Computed values

With r2SCAN+rVV10, we obtain for Ag$_2$CdGeSe$_2$S$_2$ in C2, #5 a magnetic moment per atom of 0.00 μB/atom.
Calculations on HfV$_3$O$_9$ in Cc, #9 with r2SCAN+U yield a magnetic moment per atom of 0.00 μB/atom.
With r2SCAN, we obtain for W15RhC16 in Fmm2 a B$_0$ of 396 GPa.
Calculations on SmZnGe in P6$_3$/mmc, #194 with r2SCAN (remark: 4f moments left out) yield a magnetic moment per atom of 0.00 μB/atom.
With r2SCAN, we obtain for a F$_{i}$ center in ZrCuSiAs-type LaMnAsO a binding energy of a single interstitial F atom of 2.35 eV, a change in cell volume induced by one extra fluorine atom of 14.6 Å3 and a change in total cell magnetisation on addition of one fluorine atom of 0.00 Bohr magnetons.
With the study of adsorption in HSE06 (starting from r2SCAN's structures), we obtain for the (010) face of Ba$_2$Ta$_2$O$_7$ in Cmcm, #63 an OH adsorption energy (HSE06) of 2.49 eV.
Calculations on Sr$_2$Sn(OH)$_8$ in P2$_1$/c, #14 with HSE06 yield a formation enthalpy of -1.63 eV/atom.
Calculations on Ti3GeO8 in C222 with evGW0 yield a calculated band gap of 4.61 eV.
With HSE06, we obtain for Sc2Zr4N3 in P42/mnm a calculated band gap of 0.00 eV.
Calculations on Ca7Ta32VO88 in P312 with r2SCAN yield a calculated band gap of 1.32 eV.
Calculations on BaPtSn3 in I4mm (face: (0 0 1)) with r2SCAN+rVV10, with faces that a learned potential relaxed and DFT didn't yield an E$_{form}$ of a 5 nm particle from MLFF-relaxed slabs not re-relaxed in DFT of -0.576 eV/atom.
Calculations on the (010) surface of Ni5O4(AsO4)2 in C2/m with the study of adsorption in BEEF-vdW (on RPBE's structures) yield a σ$_{BEEF}$-vdW(ΔE$_{ads}$(O)) of 0.30 eV.
Calculations on the (11$\bar{2}$0) face of WAlSi in P3$_2$12, #153 with LDA yield a workfunction of 4.67 eV.
With GW (G₀W₀@r2SCAN), we obtain for Sr2Ti3O8 in C2/m (start: r²SCAN) a calculated band gap of 5.01 eV.
With r2SCAN+rVV10, we obtain for KPrCdTe$_3$ in Cmcm, #63 (remark: 4f moments left out) a magnetic moment per atom of 0.00 μB/atom.
With r2SCAN, we obtain for the (102) face of ScRh$_2$Sn$_2$ in P4/nmm, #129 (remark: perhaps lowered by a distortion) a specific surface energy of 0.68 J m⁻².